First-principles data

According to HSE06, a neutral V_Nb center in LaNb2Al4 [I4/mmm, tetragonal] (28-atom simulation cell) has an electronic DOS in a window of about ±0.4 eV centered on the Fermi energy of 0.519 states/eV per atom. According to WC, Y6GeTe3Se2 (0 1 0) [C2/m, monoclinic] (film 12.4 angstroms in thickness) (remark: doubtful: it includes the strain energy of another functional's geometry) has a surface formation energy of 0.92 J m-2. At the AM05 level, a Te_I center (2-fold site) in Cd3SbClI2 [Pm, monoclinic] (1 of 8 replaced) shows a calculated width of the largest electronic gap close to EF of 0.431 eV and a calculated occupied-unoccupied gap of 0.000 eV. According to TM, a Sb_Sn center in Au4Sn3 [I-43d, cubic] (1 of 12 replaced) (remark: doubtful: it includes the strain energy of another functional's geometry) has a substitution energy of 0.43 eV. At the PET-OMAD-S (machine-learned potential) level, CaCuZnAl [R3m] shows a minimum optical phonon frequency ω_min at the Γ point (imaginary modes negative) of 109.0 cm⁻¹. At the r2SCAN level, a neutral Al vacancy (4-fold site) in In4Al2N5As [Cm] (36-atom cell) shows an average outward relaxation of the first-neighbor shell around the defect of 0.372 Å and a greatest distance moved by any host atom of 0.541 Å. According to LDA, IrAsTe (0 0 1) [P21/c, monoclinic] (film 12.4 angstroms in thickness) has a conduction band minimum below the vacuum level of 4.82 eV. At the optB88-vdW level, a Cl_Te center (site 2 of 2) in Ta2MoSe4Te2 [P3m1, trigonal] (1 of 8 replaced) (remark: doubtful: the cells may differ in a second way, such as a distortion that only some of them made, so their differences needn't come from the stated change) shows an electronic DOS in a window of about ±0.4 eV centered on the Fermi energy of 0.550 states/eV per atom. According to r2SCAN, Mg3BePo4 [P-43m] has a bulk modulus B of 36 GPa. According to HSE06, V substituting for Ti in ZrTiPd2Cu2Al2 [P-4m2] (1 in 4) has a substitution energy of 1.15 eV. According to r²SCAN+D3(BJ), a neutral V_Zr center (next to 6 N) in Zr8In2C3N3 [P-3m1, trigonal] (48-atom cell, chemical potentials of the pure elements) has an energy of formation of 3.93 eV. At the DD-PBE0 level, a Pb_Ga center (site 4 of 5) in In3Ga5Se8 [P3m1, trigonal] (1 of 15 replaced) (remark: doubtful) shows a calculated width of the largest electronic gap close to EF of 0.281 eV and a total magnetic moment per cell of 1 μ_B. At the PBEsol+U level, a (010) film of MgHgS2 (about 9 Å thick (on the ordered crystal's own axes), with Cd for the outermost Hg) shows an ionisation energy of 5.98 eV. At the DD-PBE0 level, a Pd_Na center in NaAlPb2O6 [R3, rhombohedral] (1 of 4 replaced) (remark: doubtful: the moment doesn't fit the electron count, so bands are partly filled on this k-mesh) shows a calculated width of the largest electronic gap close to EF of 0.618 eV, a calculated occupied-unoccupied gap of 0.000 eV, a total magnetic moment per cell of 2 μ_B and a max. atomic spin moment ms of 1.340 μ_B. At the HISS level, AmI2 (0 0 1) [P21/c, monoclinic] (film 15.2 angstroms in thickness) shows a max. atomic spin moment ms of 6.750 μ_B. At the HLE17 level, CaZrFe4Si4 [P4/mmm, tetragonal] shows an electronic DOS in a window of about ±0.4 eV centered on the Fermi energy of 0.828 states/eV per atom, a spin polarization near EF of -40.92 % and a max. atomic spin moment ms of 1.873 μ_B. According to HSE06, a neutral V_O center (next to 1 In, 1 Ir and 1 Sc) in Sc2IrInO8 [Cmmm, orthorhombic] (24-atom cell, chemical potentials of the pure elements) (remark: doubtful: it includes the strain energy of another functional's geometry) has an energy of formation of 1.17 eV. According to HSE06, an Al_Fe center (site 1 of 2) in Fe4CoNi15 [P4/mmm, tetragonal] (25% Al-doped) has an electronic DOS in a window of about ±0.4 eV centered on the Fermi energy of 0.217 states/eV per atom, a spin polarization near EF of 3.69 %, a total magnetic moment per cell of 23.73 μ_B and a max. atomic spin moment ms of 3.546 μ_B. At the PBEsol level, TiRu2Ni [P4/mmm, tetragonal] shows a volume per atom of 12.9 Å³/atom. At the optB88-vdW level, the (11-20) surface of IrRhCoCu [P3m1] (7.9 Å film) (remark: doubtful: it includes the strain energy of another functional's geometry) shows a surface formation energy of 2.80 J m-2. According to r2SCAN, CsKMnCl4Br2 [I-4m2] (remark: doubtful) has a hole effective mass mh* harmonically averaged over directions of 1.292 mₑ. At the r²SCAN+D4 level, a neutral Ag_Ca center in CaMg2LaAg4 [R-3m, rhombohedral] (32-atom cell, chemical potentials of the pure elements) (remark: doubtful: it includes the strain energy of another functional's geometry) shows an energy of formation of 0.77 eV. According to LDA, the (010) surface of Cu2HgSiSeTe3 [Cm] (8.5 Å film) (remark: doubtful: the cells may differ in a second way, such as a distortion that only some of them made, so their differences needn't come from the stated change) has a conduction band minimum below the vacuum level of 4.38 eV. At the PBEsol+DMFT level, ScV2B6 (10-10) [P6/mmm, hexagonal] (film 4.5 angstroms in thickness) shows a calculated bandgap energy of 0.00 eV.